hexagonal La2O3 (P-3m1), vacancy of O, charge -1, spin 1/2, on the O site with 6 La at a mean 2.73 Å, about C3v symmetry, nucleus: La with 7 O at 2.31 to 2.75 Å, 3.98 Å from the atom with the most spin, mean of 3 alike / DD-PBE0 on HSE06 geometries (remark: hardly checked against measurements for such a metal; this charge is never the stable one; the defect's images may have set the spin's place; the orbital term is left out, and may be large; the isotropic part lacks core polarization) / A_iso(¹³⁹La) 14.1 MHz / anisotropic ¹³⁹La hyperfine coupling constant b (A∥ = a + 2b) 0.30 MHz